Computed values

We ran HSE06+D3(BJ) on carbon diselenide (CSe2) [Pbcn] (pressurized to 6 GPa) and found that its effective mass of electrons is 0.51 m0. When C4H12Ge [Pnma] (on the lattice of C4H12Si) is calculated with r²SCAN+D3(BJ), the effective mass of electrons is 0.54 m0. We ran DFT (PBEsol) on Rb3AuGe4 [Pmmn] and found that its effective mass of electrons is 0.68 m0. When C13H10N4O5 [C2] (-3% (010) biaxial strain) is calculated with rVV10 (remark: doubtful), the effective mass of electrons is 3.63 m0.